* carborundum (SiC) (P63mc), F substituting for C at the 90° C-core basal Shockley partial, 4H polytype, Burgers vector 1/3⟨1-100⟩, line along ⟨11-20⟩, glide plane (0001), core structure: glide set, with the double-period reconstruction, one defect per 12.3 Å of line: HSE06 on r2SCAN geometries (remark: the same calculation in r2SCAN missed its lab check in Si) Eb to the dislocation (Eb > 0 attractive), EF − E_VBM = 0.49 eV 2.36 eV, Eb to the dislocation (Eb > 0 attractive), EF − E_VBM = 2.91 eV 4.16 eV
* Rh (Fm-3m), Zr on Rh's site at the 1/2⟨110⟩ edge dislocation, Burgers vector 1/2⟨110⟩, line along ⟨112⟩, glide plane (111), one defect per 9.3 Å of line: RPBE on PBEsol geometries (remark: the same calculation in r2SCAN missed its lab check in other metals) dislocation binding energy Eb (Eb > 0 means attraction) 0.65 eV
* copper (Cu) (Fm-3m), Ag solute substituting for Cu at the 60° dislocation with Burgers vector 1/2⟨110⟩, Burgers vector 1/2⟨110⟩, line along ⟨110⟩, glide plane (111), one defect per 7.6 Å of line: DFT (PBEsol) (remark: the same calculation in r2SCAN missed its lab check) dislocation binding energy Eb (Eb > 0 means attraction) 0.28 eV
* molybdenum (Mo) (Im-3m), Mo-site Zr impurity at the edge dislocation (b = 1/2⟨111⟩), Burgers vector 1/2⟨111⟩, line along ⟨112⟩, glide plane (110), one defect per 7.7 Å of line: RPBE on PBEsol geometries (remark: the same calculation in r2SCAN missed its lab check in other metals) dislocation binding energy Eb (Eb > 0 means attraction) 0.92 eV